1. ScBiO<sub>4</sub> (P2/c, #13): r²SCAN mean atomic volume 12.6 A^3/atom
2. Y3PSe2 (P-3m1): GGA-PBEsol elastic constant C<sub>33</sub> 126.8 GPa, elastic constant C<sub>44</sub> 74.19 GPa, isotropic Poisson ratio (VRH) 0.258, polycrystalline longitudinal sound velocity 5.280 km s⁻¹, polycrystalline transverse sound velocity 3.015 km s⁻¹, Θ<sub>D</sub> (elastic) 352.3 K